Simulation summary

1. Pm₂Ag (No. 123), (110) face: r2SCAN workfunction 3.0 eV
2. orthorhombic chromium molybdate: Meep, on r²SCAN+U with the gap of HSE06 WGP extinction ratio at 365 nm 0.0 dB, wire-grid transmittance T at λ = 365 nm 96 %
3. Bi₂₄Nb₂O₄₁ (No. 16): r²SCAN, of the electrons alone, at long wavelengths birefringence Δn 0.049, real part of the refractive index 2.358
4. Ba₃Fe₂WO₉ (No. 194): r²SCAN+U cell volume per atom 14 Å3/atom